Simulation summary

According to vdW-DF-cx, Vac_Sn× in cesium hexaiodostannate(IV) double perovskite (36-atom host supercell) has a total magnetic moment per cell of 3.992 μB and a maximum local spin moment of 0.553 μB.
According to PET-OMat-S (machine-learned potential), Va_Se× in hexagonal VMoS₂Se₂ (No. 187) (24-atom cell, chemical potentials of the pure elements) (remark: doubtful: it includes the strain energy of another functional's geometry) has an energy of formation of 1.55 eV.
According to DFT (PBE), the (100) surface of In5P2As2Sb (I-4m2) (8.6 Å film) has an IP of 4.67 eV.
According to DFT (PBEsol), SiGeC2 (P4/mmm) has a N(E) within ~0.2 eV of E_F of 0.346 states/eV per atom and a mean Fermi speed of 5.405 10⁵ m/s.
According to DFT (PBEsol), a trigonal Ge₃SSeTe(112̄0) slab (No. 156) (6.0 Å thick) has a CBM depth below vacuum of 4.20 eV.
At the DFT (PBE) level, the (10-10) surface of NiAuSn2 (P-3m1) (10.8 Å film) shows a N(E) within ~0.2 eV of E_F of 0.609 states/eV per atom.
At the DFT (PBE) level, rhombohedral NiPd (No. 166) shows a N(E) within ~0.2 eV of E_F of 1.622 states/eV per atom, a mean Fermi speed of 2.781 10⁵ m/s, a near-E_F spin polarization of -77.61 % and a maximum local spin moment of 0.806 μB.
At the HSE06@PBE level, the (1 0 0) face of tetragonal Li₂CaSiO₄ (lithium calcium orthosilicate) (No. 121) (5.0 Å thick) shows a calculated band gap of 5.20 eV.
According to HSE06@PBE, monoclinic ordered WS₁.₅Se₀.₅ (No. 8) has a calculated direct band gap of 2.026 eV.
According to DFT (LDA), Vac_Al× in S-phase MgCuAl₂ (32-atom cell, chemical potentials of the pure elements) (remark: doubtful: it includes the strain energy of another functional's geometry) has an energy of formation of 1.81 eV.
According to DFT (PBE), Vac_S× in rhombohedral RbYS₂ (No. 166) (28-atom host supercell) (remark: doubtful) has a total magnetic moment per cell of 0.182 μB and a maximum local spin moment of 0.011 μB.
At the DFT (PBE) level, the (0 1 0) face of orthorhombic TiSe (titanium(II) selenide) (No. 62) (5.1 Å thick) (remark: doubtful: it includes the strain energy of another functional's geometry) shows a surface energy of 0.96 J/m2.
According to SevenNet-l3i5 (machine-learned potential), monoclinic Mg₂CdZn₃O₆ (No. 8) has a transverse wave speed c_T in a polycrystalline solid of 2.747 km/s and an elastic Debye temperature θ_D of 391.4 K.
At the DFT (PBEsol) level, the (112̄0) face of hexagonal CaMgSi (calcium magnesium silicide) (No. 187) (9.1 Å thick) shows a mean nearest-neighbour distance of 2.785 angstrom, a separation of the film's two opposite outermost atomic planes of 7.774 angstrom and a shortest interatomic distance of 2.613 angstrom.
At the PET-OMAD-S (machine-learned potential) level, a sheet of ordered In₀.₅Al₀.₁₂₅Ga₀.₃₇₅Se₀.₅Te₀.₅ shows a heat of formation of -0.35 eV atom⁻¹.
At the PET-OMat-S (machine-learned potential) level, AlIn2GaTe4 (I422) shows a heat of formation of -0.14 eV atom⁻¹.
According to DFT (PBEsol), Vac_P× in trigonal In₃P₂As (No. 164) (24-atom cell, chemical potentials of the pure elements) (remark: doubtful) has an energy of formation of 0.31 eV.
At the DFT (r2SCAN) level, a rock-salt aluminium arsenide(0 0 1) slab (7.9 Å thick) shows a surface energy of 0.55 J/m2.
At the SevenNet-l3i5 (machine-learned potential) level, hexagonal HfMoN₂ (No. 187) shows a cell volume per atom of 11.0 A^3/atom.
According to DFT (LDA), δ-tungsten mononitride (No. 187) has a N(E) within ~0.4 eV of E_F of 0.523 states/eV per atom.
At the DFT (PBE) level, a sheet of 1T-hafnium(IV) sulfide (4L) shows a calculated band gap of 1.17 eV. In experiments on HfS2 (P-3m1), the band gap is 1.96 eV (n-type).
According to DFT (PBEsol), an orthorhombic GaAl₂P₂As(0 1 0) slab (No. 44) (11.8 Å thick) has an IP of 5.33 eV.
At the DFT (PBEsol) level, Vac_Al× in trigonal AlSb (aluminium antimonide) (No. 156) ((0001) biaxial strain ε = -0.75%, 36-atom cell, Al-rich limit) (remark: doubtful) shows an energy of formation of 2.26 eV.
According to DFT (PBE), a tetragonal Nb₃B₂(1 0 0) slab (No. 127) (6.2 Å thick) has a work function φ of 3.87 eV. When Nb3B2 (P4/mbm) is measured, the work function is 3.35 eV (extrapolated to 0 K from linear high-temperature dependence).
According to DFT (PBE), a tetragonal Hf₂Ni₂Al(1 0 0) slab (No. 127) (7.0 Å thick) has a work function φ of 3.88 eV.
According to DFT (LDA), tetragonal MnFe₄B₂Si (No. 140) has a N(E) within ~0.4 eV of E_F of 1.037 states/eV per atom, a near-E_F spin polarization of -18.93 % and a maximum local spin moment of 1.686 μB.
At the DFT (PBE) level, an orthorhombic manganese monophosphide(0 0 1) slab (No. 62) (5.8 Å thick) shows a surface energy of 1.95 J/m2.
At the DFT (LDA) level, a (10-10) film of ScAgGe (ca. 8 Å thick, in the ordered crystal's own setting) shows a N(E) within ~0.2 eV of E_F of 0.538 states/eV per atom.
At the DFT (PBEsol) level, tetragonal Sr₂TiRuO₆ (No. 123) shows a N(E) within ~0.4 eV of E_F of 0.361 states/eV per atom.
At the DFT (r2SCAN) level, the (100) surface of Ti2BC (P21/m) (8.7 Å film) shows a work function φ of 3.11 eV.
According to DFT (r2SCAN), orthorhombic LiCr₃O₈ (No. 58) (remark: not the ground state) has a calculated widest band gap in the vicinity of the Fermi level of 1.309 eV and a calculated occupied-unoccupied gap of 1.309 eV.
At the DFT (LDA) level, an AuCu I(1 1 0) slab (12.0 Å thick) (remark: doubtful: it includes the strain energy of another functional's geometry) shows a surface energy of 1.66 J/m2.